Calculated properties

Calculations on a defect pair of substitutional Al and substitutional N in silicon-I (charge -1, spin 1/2, about Cs symmetry, nucleus: Si with 4 Si at 2.35 to 2.36 Å, 5.84 Å from the atom with the most spin, mean of 2 alike) with DD-PBE0 on HSE06 geometries (remark: the isotropic part lacks core polarization) yield a ²⁹Si a_iso of -20.2 MHz and a ²⁹Si anisotropic HFCC A_aniso (A∥ = A_iso + 2A_aniso) of -1.94 MHz.
Calculations on the reaction SbH2(NH2)(g) + e⁻ → SbH2⁻(g) + NH2(g) with ωB97M-V//ωB97X-D3(BJ) (remark: not checked against measurements) yield a thermodynamic threshold energy at 0 K of 1.22 eV.
With r2SCAN+rVV10, we obtain for a free-standing (110) film of 8 cation layers cut from polar orthorhombic (Pca21) ZrO2 (polar axis c, with 5 H2O taken up on each face per 37 Å² cell) (remark: not checked against measurements) a mean d(M–OH) for surface OH bonded to 3 cations of 2.26 Å, a mean Bader charge qB of surface OH species shared by 3 metal centres of -0.69 e, an average net Bader charge of surface H2O not coordinated to any cation of -0.01 e, an avg. M–H2O bond length (surface H2O, bound to 1 cation) of 2.22 Å and a mean QTAIM charge of surface H2O with 1 nearest-neighbour cation of -0.01 e.
With transition-state theory on rev-vdW-DF2//r2SCAN+rVV10, we obtain for the reaction O-H* + MoO2Cl2 → O-MoO2Cl* + HCl at a full inhibitor layer of (dimethylamino)trimethylsilane (bound by SiMe3(NMe2) + H* → SiC3H9* + C2H7N; 2.5 per nm²), less one molecule per cell, on amorphous HfO2 with 6.7 OH per nm² (1.19 nm² cell, gas at 10 Pa) (remark: not checked against measurements; one patch of a glass that a learned potential made; with estimated vibrations) an Arrhenius activation energy at 400 °C, relative to the adsorbed state of 0.68 eV, a decadic logarithm of the rate coefficient in s⁻¹ for reaction out of the adsorbed state at 400 °C of 8.1, a log10 of the reverse rate constant in s⁻¹ at 400 °C of 9.4 and a log10 of the reaction probability per surface collision at 400 °C of -1.6.
With B3LYP-D4/C-PCM, we obtain for the third transition state in the aqueous cleavage of the B-O bond of B(OH)F-OSi(OH)3 (a cluster model of borosilicate glass) by acid hydrolysis with H3O⁺ (3 further explicit waters, etchant at 1 mol/L, associative path; at this point: B-O breaks) a r(B–O_leaving) of 1.906 Å and an imaginary frequency magnitude of 177 cm⁻¹.
With B2GP-PLYP-D3(BJ)//ωB97X-D3(BJ), we obtain for gaseous AlCl(NH2)2 (name: diamidochloroaluminium) a vertical ionization potential of 9.69 eV.
With r2SCAN, we obtain for NiSi (nickel monosilicide) (space group Pnma) (MnP-type phase, cell edges b < a < c, stretched along [001] with zero transverse and shear stresses) a strain energy at 14% tensile strain of 82.0 meV per atom, a strain energy at 15% tensile strain of 92.3 meV per atom, a strain energy at 15.3% tensile strain of 95.3 meV per atom, a strain energy at 15.6% tensile strain of 98.3 meV per atom, a strain energy at 16.2% tensile strain of 104.3 meV per atom and a strain energy at 17.5% tensile strain of 106.5 meV per atom.
Calculations on interstitial N in zinc-blende CdS (space group F-43m) (with the pure elements as reservoirs) with r2SCAN with HSE06 band edges (remark: a lower state may be missing; not checked against measurements) yield a formation energy with the Fermi level at midgap of 3.23 eV and a defect charge state q (EF at midgap) of 1 e.